formula	space group	system	theory	remark	result
a-C:H (36% H) containing one added Ni atom	-	q = +2, average of the lowest-energy sites of the cells	r2SCAN	the glass is a bond-switching model; charge or spin leaves the guest in some cells; an electronic state is unsure	Bader effective charge of Ni, positive for electron loss 0.68 e; total spin moment of the cell 0.0 Bohr magnetons
adsorbate-free Ni(111)	-	surface Ni atom (bonded to 9 Ni, and to Co of the adsorbate; 0.1 Å below the adsorbate-free surface's top heavy atom) beside the adsorbed product of the step CoCp(CO)2 → Co(C5H5)(CO)* + CO*, adsorbate coverage of 1.20 per nm²	r²SCAN on r²SCAN+rVV10 geometries	the product may have lower forms	ground-state Bader charge of Ni -0.09 e; QTAIM charge of Ni in the presence of the core hole, including the hole's charge 0.07 e; local spin magnetic moment on Ni in the ground state 0.73 Bohr magnetons; Ni atomic spin moment (core-hole state) -0.01 Bohr magnetons
N$_6$Ta$_5$	No. 193	nickel hopping between interstitial positions	r2SCAN	-	Bader charge of Ni in the lowest-energy configuration 0.49 e; magnetic moment of Ni in the lowest-energy state 0 Bohr magnetons; ground-state relaxation volume 5.2 Å^3; shortest Ni-N distance in the lowest-energy state 1.90 angstrom
NTi	No. 225	nickel diffusion by exchange with a vacancy, Ti-site substitutional–vacancy pair, vacancy also on the Ti site	r2SCAN	-	Bader charge of Ni in the lowest-energy configuration 1.07 e; magnetic moment of Ni in the lowest-energy state 1.46 Bohr magnetons; ground-state relaxation volume -3.7 Å^3; shortest Ni-N distance in the lowest-energy state 2.12 angstrom
bare (010) surface of NiSi (space group Pnma, b < a and b < c)	-	surface Ni atom (bonded to 4 Si, and to I and Ti of the adsorbate; 0.2 Å above the adsorbate-free surface's top heavy atom) beside reacted TiI4 (split into I2Ti (on Ni and Si), I (on Si) and I (on Ni)), adsorbate coverage of 0.89 per nm²	r²SCAN on r²SCAN+rVV10 geometries	the thin slab distorts; the surface is metastable, as it has a lower form; other products may be lower	ground-state Bader charge of Ni -0.44 e; QTAIM charge of Ni in the presence of the core hole, including the hole's charge -0.06 e
interstitial Ni in amorphous As$_2$Se$_3$	-	charge state q = 0, arithmetic mean over cells	r2SCAN	a learned potential made the glass; the guest binds to a flaw of the glass in some cells	Ni Bader charge, initial configuration of migration 0.25 e; total spin moment at the initial state (IS) of the hop 0.0 Bohr magnetons; minimum Ni–neighbour separation at the beginning of the migration path 2.26 angstrom; glass strain energy at the initial minimum of the migration path 1.01 eV
interstitial Ni in amorphous Y$_2$Si$_2$O$_7$	-	q = +1, average of the lowest-energy sites of the cells	r2SCAN	a learned potential made the glass	Bader effective charge of Ni, positive for electron loss 0.69 e; total spin moment of the cell 1 Bohr magnetons
extra Ni atom in organosilicate glass (SiCOH) with one methyl group to each Si	-	charge state q = 0, arithmetic mean over cells	r2SCAN	the glass is a bond-switching model	Bader charge of Ni at the transition state of migration 0.21 e; net spin moment at the migration saddle point 0.0 Bohr magnetons; nearest-neighbor distance of Ni at the transition state of migration 1.62 angstrom; glass strain energy at the top of the migration barrier 0.59 eV